Formula, Space group, Case, Functional, Remark, Result
CsN2P, "C2/c, No. 15", -, "AMSET without the carriers' screening of phonons (r²SCAN's bands fitted to HSE06's, with spin-orbit coupling)", -, "relative contribution of polar optical phonons to hole scattering in the pure crystal at 600 K 96 %; AMSET peak σS² along the most favorable axis divided by σS² along the least favorable axis at equal p-type doping and 600 K 769.5; (S²σ)_max for hole doping along the highest-PF axis (AMSET, T = 600 K) 7.0 μW/(cm K²); p-type conductivity at p = 10¹⁹ cm⁻³ and 600 K (AMSET) 1 S/cm; AMSET-calculated mobility at 600 K for a hole concentration of 10¹⁹ cm⁻³ 0.0 cm²/Vs"
Ba3RhZn2, Pnma, -, "Meep, on r²SCAN", -, wire-grid polarizer extinction ratio at 193 nm 4.6 dB; wire grid polarizer transmission (193 nm) 17 %
GaSiAs, Imm2, -, Boltzmann equation in r²SCAN+rVV10, -, "fraction of the phonon thermal conductivity carried by interband tunneling at room temperature (r2SCAN BTE) 0.20 %; lattice thermal conductivity anisotropy ratio κ_max/κ_min at room temperature (BTE, r2SCAN) 1.27; minimum over directions of the lattice thermal conductivity κl at room temperature from r2SCAN Boltzmann transport 31.62 W/m·K; r2SCAN Boltzmann-equation mean phonon linewidth relative to frequency at room temperature 0.41 %; direction-averaged lattice thermal conductivity κL at room temperature from dispersion-corrected r2SCAN 34.8 W/m·K"
Ge(SeO3)2, P21/c, -, DFT-r2SCAN, -, ω_max(Γ) without LO-TO splitting 848 cm^-1; fraction of the full-spectrum IR intensity in the strongest line between 770 and 1250 cm⁻¹ 0.00 %; band strength A of the most intense infrared absorption within 770–1250 cm⁻¹ 27 km/mol per formula unit; total IR intensity per unit volume between 770 and 1250 cm⁻¹ 0.221 km/mol per Å³; frequency of the most intense IR-active phonon from 770 to 1250 cm⁻¹ 835 cm^-1
CaPdIn4, Cmcm, (100) surface, DFT-r2SCAN, -, surface energy 0.83 J/m^2
(01-11)-oriented N2STh2 surface, "P-3m1, No. 164", -, r²SCAN+rVV10, -, valence band maximum below the vacuum level 4.55 eV
Th-Co-Sn compound ThCo2Sn2, "P4/nmm, No. 129", -, "r²SCAN, for the best-conducting or the mean polarisation", above a zero of ε1 at 0.83 eV that is too damped to count, ħω_p of the lowest plasmon (most conductive polarisation or polarisation average) 14.71 eV
YCu2Sb2 (yttrium copper antimonide), "P4/nmm, No. 129", -, r²SCAN+rVV10, -, E_f -0.36 eV per atom
TiMoTc2, Fm-3m, -, DFT-r2SCAN, -, E_f -0.40 eV per atom
rhombohedral Bi2Te3, R-3m, -, rev-vdW-DF2, -, total magnetic moment per atom 0.00 μ_B/atom
Fe-Co compound Fe13Co3, "P4/mmm, No. 123", -, "phonons alone in PBEsol, with the spins held in order, at 300 K", -, electron MFP for e-ph scattering ℓe-ph(300 K) 15.4 nm; intrinsic (phonon-limited) resistivity ρ at room temperature 7.07 μΩ cm
Hg2O5Te, "Pna2_1, No. 33", -, "HSE06, with r²SCAN's spin-orbit correction", -, calculated bandgap of the photodiode absorber 1.83 eV